According to DFT (r2SCAN), Cu15Ga in #123 has a mean Cu Bader volume of 11.6 Å^3 and a mean Ga Bader volume of 12.5 Å^3.

According to DFT (r2SCAN), Sc6BS5 in #12 has an ε_2 at 3 eV excluding the intraband (Drude) term of 4.3 and an ε_2 at 5 eV excluding the intraband (Drude) term of 7.3.

At the r2SCAN+rVV10 level, RbPdPSe4 in #140 shows an electric field gradient V_zz at Rb of 2.42 ×10²¹ V/m², a Rb-site field-gradient asymmetry parameter of 0.00, a Rb quadrupolar coupling constant C_Q (absolute value) of 7.83 MHz, a maximum rubidium nuclear quadrupole resonance (NQR) frequency of 3.91 MHz, an electric field gradient V_zz at P of -1.13 ×10²¹ V/m² and a P-site field-gradient asymmetry parameter of 0.00.

At the DFT (r2SCAN) level, Y2GeO5 in #62 shows a shear modulus μ of 78.2 GPa, a Young's modulus of 200 GPa, a Poisson's coefficient ν of 0.28, a crystallographic density D_x of 5.25 g cm⁻³, a bulk modulus B of 151 GPa and a universal anisotropy index (5G_V/G_R + K_V/K_R − 6) of 0.23. Measurements on Y2GeO5 (phase not stated) find a density of 4.83 g/cm³.